DFT results

| formula | symmetry | functional | formation energy [eV per atom] |
|---|---|---|---|
| rhombohedral Br6 Cr1 Rb1 Tl2 | R-3, no. 148 | r²SCAN+U+rVV10 | -1.15 |